Calculated properties

Compound & Case & Theory & Remark & Segregation energy relative to a substitutional site in bulk Rh (negative = favorable segregation) [eV] \\
\hline
Cu at the Σ5 (210)[001] symmetric tilt grain boundary in fcc Rh & substituting on the most open Rh site, one solute atom per 0.81 nm² & r²SCAN & this method missed its lab check & -0.05 \\